DFT results

## L12 TiRh3, Cu_Rh, substitution level 1/24
r2SCAN results
density of states within about 0.4 eV of the Fermi level: 0.816 states/eV per atom